{"compound": "V_O in amorphous In-Ga-Zn-O (In:Ga:Zn = 1:4:1 at. ratio)", "method": "DFT-r2SCAN", "remark": "a learned potential made the glass; not checked against measurements; the RPA puts such levels lower in energy", "std. dev. over samples of the +2/0 transition energy level, most stable site for each charge [eV]": 0.19}
{"compound": "interstitial H in non-crystalline In2O3", "method": "HISS", "remark": "a learned potential made the glass; not checked against measurements", "sample-to-sample spread (1σ) in the +1/-1 transition level, with each charge at its most stable site and only the hydride form at charge -1 [eV]": 0.15}
{"compound": "low-density amorphous InGaZnO4 (4.75 g/cm³) with an O vacancy", "method": "DFT-r2SCAN", "remark": "a learned potential made the glass; not checked against measurements; the RPA puts such levels lower in energy", "std. dev. over samples of the +2/0 transition energy level, most stable site for each charge [eV]": 0.07}
{"compound": "interstitial hydrogen in amorphous indium zinc oxide (In:Zn = 1:3)", "method": "DFT-r2SCAN", "remark": "a learned potential made the glass; not checked against measurements; the RPA puts such levels lower in energy; some of its traps are shallow in r2SCAN, and may ionise in a larger cell", "std. dev. over samples of the +1/-1 transition energy level, most stable site for each charge [eV]": 0.22}
{"compound": "oxygen vacancy (V_O) in amorphous gallium zinc oxide with Ga:Zn = 5:1", "method": "DFT-r2SCAN", "remark": "a learned potential made the glass; not checked against measurements; the RPA puts such levels lower in energy", "std. dev. over samples of the +2/0 transition energy level, most stable site for each charge [eV]": 0.15}
{"compound": "oxygen vacancy (V_O) in amorphous gallium zinc oxide with Ga:Zn = 2:1", "method": "DFT-r2SCAN", "remark": "a learned potential made the glass; not checked against measurements; the RPA puts such levels lower in energy", "std. dev. over samples of the +2/0 transition energy level, most stable site for each charge [eV]": 0.20}
{"compound": "interstitial H in amorphous In-Ga-Zn-O with an In:Ga:Zn atomic ratio of 3:1:2", "method": "HISS", "remark": "a learned potential made the glass; not checked against measurements; some of its traps are shallow in r2SCAN, and may ionise in a larger cell", "std. dev. over samples of the +1/-1 transition energy level, most stable site for each charge [eV]": 0.14}
{"compound": "oxygen vacancy (V_O) in amorphous indium gallium oxide with In:Ga = 1:5", "method": "HISS", "remark": "a learned potential made the glass; not checked against measurements", "std. dev. over samples of the +2/0 transition energy level, most stable site for each charge [eV]": 0.15}
{"compound": "interstitial H in amorphous Ga-Zn oxide (Ga:Zn = 1:2)", "method": "HISS", "remark": "a learned potential made the glass; not checked against measurements", "sample-to-sample spread (1σ) in the +1/-1 transition level, with each charge at its most stable site and only the hydride form at charge -1 [eV]": 0.23, "std. dev. over samples of the +1/-1 transition energy level, most stable site for each charge [eV]": 0.25}
{"compound": "interstitial H in amorphous In-Ga-Zn oxide (In:Ga:Zn = 2:1:3)", "method": "DFT-r2SCAN", "remark": "a learned potential made the glass; not checked against measurements; the RPA puts such levels lower in energy", "sample-to-sample spread (1σ) in the +1/-1 transition level, with each charge at its most stable site and only the hydride form at charge -1 [eV]": 0.12}
{"compound": "oxygen vacancy (V_O) in amorphous indium zinc oxide with In:Zn = 1:5", "method": "DFT-HSE06", "remark": "a learned potential made the glass; not checked against measurements; the RPA puts such levels lower in energy; some of its traps are shallow in r2SCAN, and may ionise in a larger cell", "std. dev. over samples of the +2/0 transition energy level, most stable site for each charge [eV]": 0.20}
{"compound": "interstitial H in amorphous In-Ga-Zn oxide (In:Ga:Zn = 1:3:2)", "method": "DFT-HSE06", "remark": "a learned potential made the glass; not checked against measurements; the RPA puts such levels lower in energy; some of its traps are shallow in r2SCAN, and may ionise in a larger cell", "std. dev. over samples of the +1/-1 transition energy level, most stable site for each charge [eV]": 0.20}